We ran r2SCAN on Pb substituting for Al (site 4 of 4) in MnAl5 in P21/m (1 in 30) and found that its lattice constant a is 3.193 Å, its lattice constant b is 8.370 Å, its lattice constant c is 6.972 Å, its mean distance from the doped site to its 2 nearest neighbours is 2.679 Å and its change in volume per atom is 2.458 %. When Pd at the Ag position (PdAg) in La2AgCu3 in Fmmm (1 in 6) is calculated with PBEsol, the substitution energy is -1.03 eV. When CoCrAs2 (100) in Pmn21 (5.2 Å film) is calculated with LDA, the net magnetic moment is 0.69 μB/atom. We ran r2SCAN on BaSb in P-62m and found that its lattice constant a is 9.320 Å and its lattice constant c is 6.976 Å.